| Compound | Space group | Theory | Result |
|---|---|---|---|
| C11H11NO6 | P-1 | r²SCAN+rVV10 | hole mass (along a) 1.5 m_e |
| Tl2ScPuSe4 | P2/m | r²SCAN+rVV10 | hole mass (along b) 4.2 m_e |
| BaCa2V2O8 | R-3 | r2SCAN | hole mass (in the ab plane) 10 m_e; hole mass (along c) 3.0 m_e |
| Tl2CuZnF6 | I4/mmm | r2SCAN | hole mass (in the ab plane) 6.2 m_e; hole mass (along c) 1.4 m_e |
| AgInNpS4 | Imma | r2SCAN | hole mass (along b) 0.67 m_e; hole mass (along c) 3.1 m_e; hole mass (along a) 5.3 m_e |
| K2Cd(N3)4 | C2/m | r2SCAN | hole mass (at 2° from c) 1.3 m_e; hole mass (at 2° from the normal to the bc plane) 6.7 m_e; hole mass (along b) 9.3 m_e |
| SrTeO3 | P2_1/c | r2SCAN | hole mass (along a) 2.8 m_e; hole mass (along b) 6.5 m_e; hole mass (normal to the ab plane) 12 m_e |
| NaCa3IrO6 | R-3c | r2SCAN | hole mass (in the ab plane) 3.5 m_e; hole mass (along c) 8.8 m_e |